Computed values

hybrid DFT (HSE06) run on Ca2HfSnN4 [P2/m] finished: electronic permittivity = 6.72, refractive index = 2.59, birefringence = 0.275, reflectance below the gap = 0.196, electronic polarisability = 16.4 Å³ per formula unit
DFT (r2SCAN) run on Sc₂BaSi₃O₁₀ [P2₁/m] finished: electronic permittivity = 3.25, ionic permittivity = 6.91, refractive index = 1.80, birefringence = 0.046, reflectance below the gap = 0.082, electronic polarisability = 20.3 Å³ per formula unit
DFT (r2SCAN) run on TiGeO4 [I-4m2] finished: electronic permittivity = 4.86, ionic permittivity = 11.5, refractive index = 2.20, birefringence = 0.024, reflectance below the gap = 0.141, electronic polarisability = 8.84 Å³ per formula unit
DFT (r2SCAN) run on Rb2NaAl6F21 [C2] (remark: has imaginary modes) finished: electronic permittivity = 1.87, refractive index = 1.37, birefringence = 0.006, reflectance below the gap = 0.024, electronic polarisability = 21.0 Å³ per formula unit, highest polar longitudinal frequency = 795 cm-1
DFT (r2SCAN) run on PdPbF₄ [I4/mcm] finished: electronic permittivity = 3.46, ionic permittivity = 9.24, refractive index = 1.86, birefringence = 0.067, reflectance below the gap = 0.091, electronic polarisability = 10.1 Å³ per formula unit
hybrid DFT (HSE06) run on InScS₂ [R3̄m] finished: electronic permittivity = 8.71, refractive index = 2.95, birefringence = 0.171, reflectance below the gap = 0.244, electronic polarisability = 15.6 Å³ per formula unit
DFT (r2SCAN) run on potassium yttrium polyphosphate (KYP₄O₁₂) [P2₁] finished: electronic permittivity = 2.58, ionic permittivity = 4.17, refractive index = 1.61, birefringence = 0.020, reflectance below the gap = 0.054, electronic polarisability = 19.5 Å³ per formula unit
DFT (r2SCAN) run on Ag₂YSbSe₄ [P2/m] finished: electronic permittivity = 14.4, ionic permittivity = 93.0, refractive index = 3.80, birefringence = 0.492, reflectance below the gap = 0.340, electronic polarisability = 37.5 Å³ per formula unit
DFT (r2SCAN) run on Ca3Ga3NbSi2O14 [P321] finished: electronic permittivity = 3.36, ionic permittivity = 21.6, refractive index = 1.83, birefringence = 0.086, reflectance below the gap = 0.086, electronic polarisability = 29.7 Å³ per formula unit
DFT (r2SCAN) run on TaSc₃O₇ [C222₁] (remark: has imaginary modes) finished: electronic permittivity = 4.69, refractive index = 2.17, birefringence = 0.074, reflectance below the gap = 0.136, electronic polarisability = 16.9 Å³ per formula unit, highest polar longitudinal frequency = 950 cm-1
r2SCAN+U and HSE06 run on AlNiS₂ [I2₁2₁2₁] finished: electronic permittivity = 6.01, ionic permittivity = 1.79, refractive index = 2.45, birefringence = 0.129, reflectance below the gap = 0.177, electronic polarisability = 11.0 Å³ per formula unit
hybrid DFT (HSE06) run on Sr3ZrF10 [Cmcm] finished: electronic permittivity = 2.30, refractive index = 1.52, birefringence = 0.026, reflectance below the gap = 0.042, electronic polarisability = 13.9 Å³ per formula unit
hybrid DFT (HSE06) run on Mg₅TeSe₄ [I4̄m2] finished: electronic permittivity = 4.42, refractive index = 2.10, birefringence = 0.000, reflectance below the gap = 0.126, electronic polarisability = 34.8 Å³ per formula unit
hybrid DFT (HSE06) run on ZnMgTeSe [R3m] finished: electronic permittivity = 5.65, refractive index = 2.38, birefringence = 0.066, reflectance below the gap = 0.166, electronic polarisability = 15.8 Å³ per formula unit
DFT (r2SCAN) run on TaSc₂BiO₈ [Cmmm] finished: electronic permittivity = 5.31, ionic permittivity = 23.3, refractive index = 2.31, birefringence = 0.363, reflectance below the gap = 0.156, electronic polarisability = 20.9 Å³ per formula unit
DFT (r2SCAN) run on SbO₅P [C2/c] finished: electronic permittivity = 3.03, ionic permittivity = 4.08, refractive index = 1.74, birefringence = 0.056, reflectance below the gap = 0.073, electronic polarisability = 8.41 Å³ per formula unit
hybrid DFT (HSE06) run on Cu₂CaO₄ [Pmna] finished: electronic permittivity = 5.29, refractive index = 2.30, birefringence = 0.622, reflectance below the gap = 0.155, electronic polarisability = 12.0 Å³ per formula unit
DFT (r2SCAN) run on Ba2SrTeO6 [Fm-3m] (remark: has imaginary modes) finished: electronic permittivity = 3.63, refractive index = 1.91, birefringence = 0.000, reflectance below the gap = 0.097, electronic polarisability = 17.8 Å³ per formula unit, highest polar longitudinal frequency = 735 cm-1
hybrid DFT (HSE06) run on Sc₂Cu₂Ba₄O₉ [Fmmm] finished: electronic permittivity = 4.31, refractive index = 2.08, birefringence = 0.184, reflectance below the gap = 0.122, electronic polarisability = 34.1 Å³ per formula unit
hybrid DFT (HSE06) run on MnNiCa₃O₆ [R3̄c] finished: electronic permittivity = 4.27, refractive index = 2.07, birefringence = 0.163, reflectance below the gap = 0.121, electronic polarisability = 15.7 Å³ per formula unit
hybrid DFT (HSE06) run on Ruddlesden–Popper Cs2SnI2Cl2 [I4/mmm] finished: electronic permittivity = 3.90, refractive index = 1.98, birefringence = 0.010, reflectance below the gap = 0.108, electronic polarisability = 34.1 Å³ per formula unit
DFT (r2SCAN) run on Cu2HgSiTeS3 [Cm] finished: electronic permittivity = 9.55, ionic permittivity = 6.06, refractive index = 3.09, birefringence = 0.290, reflectance below the gap = 0.261, electronic polarisability = 30.1 Å³ per formula unit
hybrid DFT (HSE06) run on BaAgScSeS2 [Cmcm] finished: electronic permittivity = 6.34, refractive index = 2.52, birefringence = 0.224, reflectance below the gap = 0.186, electronic polarisability = 22.0 Å³ per formula unit
DFT (r2SCAN) run on PZT 75/25 (Pb₄Zr₃TiO₁₂) [P1] finished: electronic permittivity = 5.78, ionic permittivity = 83.1, refractive index = 2.40, birefringence = 0.079, reflectance below the gap = 0.170, electronic polarisability = 41.3 Å³ per formula unit
hybrid DFT (HSE06) run on VCa₂O₄ [P2₁/c] finished: electronic permittivity = 3.62, refractive index = 1.90, birefringence = 0.103, reflectance below the gap = 0.097, electronic polarisability = 10.3 Å³ per formula unit
r2SCAN and HSE06 run on Gd₄B₄O₁₁F₂ [C2/c] finished: electronic permittivity = 3.44, ionic permittivity = 12.8, refractive index = 1.86, birefringence = 0.041, reflectance below the gap = 0.090, electronic polarisability = 23.2 Å³ per formula unit
DFT (r2SCAN) run on AlLi₃SiO₅ [Pna2₁] finished: electronic permittivity = 2.60, ionic permittivity = 3.33, refractive index = 1.61, birefringence = 0.019, reflectance below the gap = 0.055, electronic polarisability = 8.17 Å³ per formula unit
hybrid DFT (HSE06) run on CoNa₂Si₄O₁₀ [P1̄] finished: electronic permittivity = 2.44, refractive index = 1.56, birefringence = 0.033, reflectance below the gap = 0.048, electronic polarisability = 16.8 Å³ per formula unit
r2SCAN+U and HSE06 run on InNi₂BiO₆ [R3] finished: electronic permittivity = 5.22, ionic permittivity = 6.61, refractive index = 2.28, birefringence = 0.065, reflectance below the gap = 0.153, electronic polarisability = 16.2 Å³ per formula unit
DFT (r2SCAN) run on Zn3InAlO6 [R3m] finished: electronic permittivity = 3.86, ionic permittivity = 5.66, refractive index = 1.96, birefringence = 0.022, reflectance below the gap = 0.106, electronic polarisability = 14.7 Å³ per formula unit
hybrid DFT (HSE06) run on LiScSi2O6 [C2/c] finished: electronic permittivity = 2.87, refractive index = 1.69, birefringence = 0.011, reflectance below the gap = 0.066, electronic polarisability = 10.1 Å³ per formula unit [measured: refractive index 1.716 (spodumene type, at 589 nm, greatest principal value)]
hybrid DFT (HSE06) run on lanthanum titanium oxynitride (LaTiO₂N) [I2₁2₁2₁] finished: electronic permittivity = 6.87, refractive index = 2.62, birefringence = 0.391, reflectance below the gap = 0.200, electronic polarisability = 9.71 Å³ per formula unit